With WC, we obtain for a platinum-for-iridium substitution (Pt_Ir) in IrAl6Si2 (P31m, no. 157) (substitution level 1/6) (remark: doubtful) a density of states within about 0.4 eV of the Fermi level of 0.272 states/eV per atom.

With PBEsol, we obtain for a neutral missing gallium atom (V_Ga) (site 1 of 3) in Sr3Ag2Ga7 (C2/m, no. 12) (supercell size: 36 atoms) a density of states within about 0.4 eV of the Fermi level of 0.420 states/eV per atom.

With PBEsol, we obtain for a neutral missing germanium atom (V_Ge) (next to 1 C) in Ge2Si2C (Cm, no. 8) (supercell size: 50 atoms) a density of states within about 0.4 eV of the Fermi level of 0.158 states/eV per atom.

With r2SCAN, we obtain for a neutral missing aluminum atom (V_Al) (14-fold site) in IrCuAl2 (Cmme, no. 67) (supercell size: 32 atoms) a density of states within about 0.4 eV of the Fermi level of 0.214 states/eV per atom.